Simulation summary

rev-vdW-DF2 on r2SCAN+rVV10 geometries gives one He atom in amorphous SiO_x (x = 1.5) in a supercell of composition Si44O66 (at one cell's lowest site, centred 2.85 Å from the nearest atom of the undisturbed glass, closest contact He to O 2.87 Å) (remark: not checked against measurements; the glass is a bond-switching model) a solution energy E_sol (gas-phase reference, negative = bound) of -0.04 eV.
DD-RSH-CAM gives a palladium substitutional on indium in InAlP2 (#115) a d_NN(Pd–P) at q = -2 of 2.37 Å and a magnitude of the Pd displacement from its lattice site for defect charge -2 of 0.05 Å.
hybrid DFT (HSE06) gives the argon interstitial in rhombohedral bismuth(III) selenide (remark: the carriers may be the host's own; a charge may not be stable; a lower state may be missing; a further charge may be stable; this method missed its lab check) a lowest stable charge state q of 0.00 e.
RPBE on r2SCAN geometries gives a cadmium substitutional on aluminum in NiAl (nickel monoaluminide) (#221) (remark: not checked against measurements) a heat of solution of cadmium (references: bulk Cd and bulk Al) of 1.77 eV.
a mean-field microkinetic model on r2SCAN+rVV10//rev-vdW-DF2 (worse than guessing on published processes) gives thermal ALD of CuAl2 on Al/Cu-terminated θ-CuAl2(101) from Cu(hfac)(cod), then Al(CH3)3, then H2 (doses: 10 Pa for 2 s then 100 Pa for 10 s then 100 Pa for 10 s, with 5 s purges, cod: 1,5-cyclooctadiene, hfac: hexafluoroacetylacetonate) (remark: this model missed its lab check; the precursor already loosens a ligand as it lands; the model has no sink for the precursor's carbon, so any that stays limits growth; saturation is unsure, as dense layers rebuild the surface; the cycles deposit an excess of the co-reactant's metal, with solid C favoured; the co-reactant alone keeps depositing its own metal) a net Al loading per cycle at T = 400 °C of 69 atoms/nm² and a net Cu loading per cycle at T = 400 °C of 0.00 atoms/nm².
DFT-PBEsol predicts that the band of the C-O stretch of CO bonded to Mo (the 3rd highest in wavenumber of 3 such; one mode per cell) at the reacting site after the step Mo(CO)6 → Mo(CO)5* + CO* on bare W(110) (1.1 nm² cell) (remark: not checked against measurements; the product may have lower forms) has a surface-normal component of the infrared intensity per cell of 35 km/mol.
r2SCAN on HSE06 geometries gives a boron substitutional on gallium paired with a beryllium substitutional on gallium in wurtzite gallium(III) nitride (#186) (charge 0, spin 1/2, about Cs symmetry, nucleus: Ga with 4 N at 1.92 to 2.01 Å, 2.01 Å from the atom with the most spin, mean of 2 alike) (remark: the isotropic part lacks core polarization; in a test radical the isotropic part was over 25% off the all-electron value) a ⁶⁹Ga isotropic hyperfine coupling of -92.3 MHz and an anisotropic part (A∥ − a_iso)/2 of the ⁶⁹Ga hyperfine interaction of -1.88 MHz.
r2SCAN on HSE06 geometries gives an aluminum substitutional on silicon paired with an aluminum substitutional on silicon in 3C-silicon carbide (#216) (3C polytype, charge -1, spin 1/2, about C2v symmetry, nucleus: C with 3 Si at 1.85 to 1.87 Å and 1 Al at 2.01 Å, 3.13 Å from the atom with the most spin, mean of 2 alike) a net spin within the atom's Voronoi cell of 0.114 electrons.
RPBE//rev-vdW-DF2 predicts that the dissociation of adsorbed NH3 into NH2* and H* on Ir(111) bearing 1.9 hexafluoroacetylacetonate per nm² (1.61 nm² cell, hfac: hexafluoroacetylacetonate) (remark: not checked against measurements; the layer rearranges into a higher form than its reference, and a lower one may exist) has a reaction energy for separately adsorbed reactants and products of 0.85 eV.
HSE06 ΔSCF on r2SCAN+rVV10 geometries predicts that an O atom (in C8H23OSb2Si2; bonded to C and Sb; accepting an H bond from O) of the adsorbed product of the step O-Sb(OEt)2* + Sb(SiMe3)3 → O-Sb(OEt)(Sb(SiMe3)2)* + SiMe3(OEt) (earlier: Sb(OEt)3 binds at O-H and loses OEt as EtOH) on α-cristobalite SiO2(101) with 4.9 single silanols per nm² (coverage 0.61 per nm²) (remark: not checked against measurements; the product may have lower forms; less sure, as electrons probably drifted into a level that the hole pulls down) has a core-level O 1s binding-energy shift (relative to O bonded to C and Sb in gaseous Sb(OEt)3) of 0.11 eV.
DD-PBE0 on HSE06 geometries predicts that N on O's site next to Si on Y's site in cubic Y2O3 (Ia-3) (charge -1, spin 1/2, on the Y site with 6 O at a mean 2.28 Å, about C1 symmetry, nucleus: O with 4 Y at 2.21 to 2.30 Å, 4.17 Å from the atom with the most spin) (remark: this charge is never the stable one; the sign means little, as η is near 1) has a ¹⁷O C_Q of 0.80 MHz.
HSE06 on r2SCAN+rVV10 geometries gives Hf-substituted wurtzite ZnO (cation-site fraction 4.17%) with compensating cation vacancies (cation-site fraction 4.17%) (stress-free, one quasi-random Zn44Hf2O48 cell, uniform polarization reversal through the layered hexagonal structure) a calculated bandgap (at the transition state) of 2.61 eV.
rev-vdW-DF2 gives the reaction SiH3Cl* → SiH3* + Cl* on Ni-terminated δ-Ni2Si(100) (axes b < a < c) precovered with 13.4 Si per nm² (1.05 nm² cell) (remark: this method missed its lab check on clean surfaces' barriers) a forward activation barrier from the adsorbed reactant of 0.55 eV and a transition-state energy referenced to the vapor-phase reactant of 0.17 eV.
ωB97X-D3(BJ) predicts that an intermediate of the gas-phase ligand exchange Co(acac)2 + SiH2I2 → Co(acac)I + SiH2IOC(CH3)(CHC(CH3)(O)) (quartet, with both the old and the new bonds; acac: acetylacetonate) has a distance between the Si and O atoms that become bonded in the reaction of 1.97 Å and a MBO of the Si–O bond that forms in the reaction of 0.48.
r2SCAN+rVV10 + harmonic transition-state theory on rescaled rev-vdW-DF2 geometries and vibrations gives bulkward diffusion of H at Ni(111) (ferromagnetic) (the most weakly bound atom of an adsorbed layer of 14.7 H atoms/nm² (7 per cell), with the others left on the surface, from its most stable site on the surface to that up to 2.15 Å deep, no tunneling) (remark: not checked against measurements; the saddle leads to a state with another adatom moved) a log₁₀ rate constant (s⁻¹) at 200 °C of 4.5, a log₁₀ rate constant (s⁻¹) at 300 °C of 6.0 and a log₁₀ rate constant (s⁻¹) at 400 °C of 7.1.
DD-PBE0 on HSE06 geometries gives a nitrogen substitutional on oxygen paired with the fluorine interstitial in m-zirconium dioxide (charge -1, spin 1/2, on the O site with 3 Zr at a mean 2.09 Å, about C1 symmetry, nucleus: Zr with 7 O at 2.05 to 2.29 Å, 4.4 Å from the atom with the most spin) (remark: this charge is never the stable one; the isotropic part is numerically unsure by about 3 MHz; the isotropic part lacks core polarization) a ⁹¹Zr isotropic hyperfine coupling constant of -5.71 MHz.
r2SCAN+rVV10//rev-vdW-DF2 gives the reaction AlH3(N(CH3)3)* → AlH2(N(CH3)3)* + H* on Al/Cu-terminated η2-CuAl(001) (axes b < c < a) (remark: the same calculation in rev-vdW-DF2 missed its lab check) a forward activation barrier from the adsorbed reactant of 0.73 eV and a transition-state energy referenced to the vapor-phase reactant of -1.75 eV.
r2SCAN+rVV10 on rescaled r2SCAN geometries predicts that C bound to the Pd vacancy in Pd2Si (palladium silicide) (#189) (the lowest of the inequivalent Pd sites, C next to 2 Si and 2 Pd) (remark: not checked against measurements) has a ZPE-uncorrected E_bind(C_i–vacancy) with attraction taken as positive of 0.24 eV and an energy released when the vacancy captures an interstitial C atom (positive if exothermic, with r²SCAN zero-point correction) of 0.24 eV.
harmonic transition-state theory on RPBE//rev-vdW-DF2 predicts that *MoCl5 → *MoCl4 + *Cl on CO*-precovered Mo(321), 7.2 CO* nm⁻² (1.11 nm² cell) (remark: the layer rearranges into a higher form than its reference, and a lower one may exist; any barrier to entering the layer is left out; may be too fast, as any rise to the separated fragments isn't counted) has a common logarithm of the reaction probability per surface collision from the gas phase at 300 °C, layer blocking not included of 0.0.
DFT (r2SCAN) gives zb-GaN:Li,Si with Li on 8.33% and Si on 16.7% of cation sites (stress-free, one quasi-random Ga36Si8Li4N48 cell) (remark: not checked against measurements) an E − E_wz of 53.9 meV per formula unit.
DFT (r2SCAN) predicts that a free-standing 1.67 nm thick (100) film of PtAl2 (Fm-3m) (11 atomic layers, both faces Al-terminated, 300 K, current along [011]) (remark: not checked against measurements) has a Sharvin conductance per unit width with E_F shifted by -0.2 eV of 16.3 G₀/nm, a Sharvin conductance per unit width with E_F shifted by -0.1 eV of 16.2 G₀/nm, a Sharvin conductance per unit width with E_F shifted by +0.1 eV of 16.0 G₀/nm and a Sharvin conductance per unit width with E_F shifted by +0.2 eV of 15.8 G₀/nm.
PBEsol on r2SCAN geometries gives the molybdenum interstitial in V2AlC (vanadium aluminum carbide) (#194) (remark: not checked against measurements; it pushes an atom of Al off its site) a solution energy of Mo relative to bulk Mo of 4.53 eV.
DFT (r2SCAN) predicts that an In atom (bonded to 5 O; to 6 O without the defect; 2.25 Å from the defect) at an O vacancy with one H 2.5 Å away (charge -1; as H on metal; the missing O was bonded to 2 In and 1 Ga; the metals nearest to the vacant site are In at 1.4 Å, Ga at 1.6 Å, In at 2.2 Å, In at 3.2 Å and In at 3.5 Å) in non-crystalline In–Ga–Zn oxide with [In]:[Ga]:[Zn] = 10:1:1 (remark: such values missed their lab check, which had only other elements; a learned potential made the glass; metals trap two of the electrons, and in HSE06 such forms are almost never as stable as charge +1) has a ¹¹⁵In nuclear quadrupole coupling constant (C_Q) of 192 MHz and a quadrupolar asymmetry of 0.87.
r2SCAN on HSE06 geometries predicts that a boron substitutional on aluminum paired with a scandium substitutional on aluminum in wurtzite aluminum nitride (charge -1, spin 1/2, about C1 symmetry, nucleus: Al with 4 N at 1.90 to 1.94 Å, 2.84 Å from the atom with the most spin) has a ²⁷Al nuclear quadrupole coupling constant (NQCC) of -2.01 MHz and a net spin within the atom's Voronoi cell of 0.121 electrons.
HSE06//r2SCAN+rVV10 gives Si(100) slab with HCl uptake of 5.1 molecules per square nanometre, built from the bare p(2×2) surface with buckled dimers (1.18 nm² cell) (remark: a rebuilt layer, which a real surface needn't reach; r2SCAN+rVV10 missed its lab check on level shifts) an E_vac(modified) − E_vac(unmodified), each relative to the potential deep in the slab of 0.40 eV.
PBEsol ΔSCF on r2SCAN+rVV10 geometries predicts that an O atom (in OH; bonded to H, and to Si of the surface; donating an H bond to N) of reacted O3 (split into OH (with H from the slab, on Si), O (on Si) and O (on N)) on β-Si3N4(0001) with 6.0 Si-H and 6.0 NH per nm² (coverage 0.67 per nm²) (remark: not checked against measurements; other products may be lower) has an O 1s binding energy shift relative to O bonded to O in gas-phase O3 of -5.27 eV.
TASK on r2SCAN+rVV10 geometries predicts that 2H-MoS2 (space group P63/mmc) with Cl replacing 1% of the S atoms (3.7×10²⁰ cm⁻³) (bulk layered crystal, periodic array of neutral dopants, at the undoped r2SCAN+rVV10 lattice, site symmetry m, no spin-orbit coupling) (remark: not checked against measurements; another form is close in energy, and other methods may prefer it; one dopant per cell can't show mixed charge states) has a number of free carriers per dopant atom in the host bands of 0.00.
transition-state theory with Eckart tunneling on PBE0-D3(BJ)//ωB97X-D3(BJ) predicts that the silylation channel of the gas-phase CuI + SiH2Cl2 reaction leading to Cu(SiHCl2) + HI (remark: not checked against measurements) has a log₁₀ of the second-order rate constant (cm³ molecule⁻¹ s⁻¹) in the infinite-pressure limit at 100 °C of -22.7, a log₁₀ of the second-order rate constant (cm³ molecule⁻¹ s⁻¹) in the infinite-pressure limit at 200 °C of -20.1, a log₁₀ of the second-order rate constant (cm³ molecule⁻¹ s⁻¹) in the infinite-pressure limit at 300 °C of -18.7 and a log₁₀ of the second-order rate constant (cm³ molecule⁻¹ s⁻¹) in the infinite-pressure limit at 400 °C of -17.7.
HISS predicts that a tungsten substitutional on hafnium paired with a vacancy on the hafnium sublattice in monoclinic hafnia (#14) (net spin 0 μB at charge -2 and 1 μB at charge -3) (remark: such values missed their lab check) has a 0 K emission peak width (FWHM) for capture of a CBM electron by the -2 charge state of 0.53 eV.
PBEsol ΔSCF on r2SCAN+rVV10 geometries gives a surface Ti atom (bonded to 8 Si, and to Br and Ti of the adsorbate; level with the adsorbate-free surface's top heavy atom; one of 2 alike) beside intact adsorbed TiBr4 on clean C54 TiSi2(001) surface (coverage 0.64 per nm²) (remark: its lab check passed, but had no case like this; the thin slab distorts; the surface is metastable, as it has a lower form; partly dissociated, with a bond stretched by over 18%; its calibration, in a metal, may not carry over) a binding energy of the Ti 2p3/2 photoemission line (zero at the Fermi level, calibrated using one measured line) of 453.91 eV.
RPBE on r2SCAN geometries gives Ni on N's site in Nb4N3 (I4/mmm) (the lowest of the inequivalent sites, rich limits set by the pure elements or spontaneous vacancies, ignoring other compounds) (remark: not checked against measurements) a Ni impurity formation energy in the Nb-rich limit, referenced to bulk Ni of 2.38 eV and a Ni impurity formation energy in the N-rich limit, referenced to bulk Ni of 4.21 eV.
LDA on r2SCAN+rVV10 geometries predicts that a freestanding HfO2 membrane with (-111) faces and 6 cation layers, derived from the monoclinic P21/c polymorph (with 2 H2O taken up on each face, doped with 1 Al for Hf and 1 interstitial H per 44 Å² cell, dopants in the middle layers) (remark: not checked against measurements) has an Al solution energy with α-Al2O3 and H2O as reactants and monoclinic HfO2 as product of 0.924 eV per Al.